Computed values

| Compound | Symmetry | System | Functional | Remark | Result |
|---|---|---|---|---|---|
| RbKMnF6 | F-43m, No. 216 | up-up-down-down magnetic structure | HSE | - | total magnetic moment per atom 0.00 μ_B/atom |
| MgCdBe2Te4 | P3m1, No. 156 | - | HSE | - | calculated bandgap energy 2.41 eV |
| Cd2Sn2Se3Te | P4mm, No. 99 | - | r²SCAN | - | formation enthalpy -0.46 eV atom⁻¹ |
| WNi8 | I4/mmm, No. 139 | - | MACE-MPA-0 (machine-learned potential) | without LO-TO splitting | maximum zone-center phonon frequency (no LO-TO splitting) 255 cm^-1 |
| SnCdSeTe | P6_3mc, No. 186 | using the SnZnSeTe cell parameters | r2SCAN+rVV10 | - | calculated bandgap energy 0.41 eV |
| Ni3Cu3Sn2 | Pmmm | - | GGA-PBEsol | - | Debye temperature Θ_D from the average sound velocity 323.2 K |
| HfWN2 | P-6, No. 174 | ε_biax = -0.8% in the (10-10) plane | GGA-PBEsol | - | average DOS within approximately ±0.4 eV of the Fermi level 0.157 states/eV per atom; strain energy per atom 2.857 meV atom⁻¹; mean in-plane normal stress in the tension-positive convention -4.960 GPa |
| Sc4TeS2 | Cmcm | +1.5% biaxial strain in the (010) plane | vdW-DF3-opt2 | - | average DOS within approximately ±0.4 eV of the Fermi level 0.647 states/eV per atom |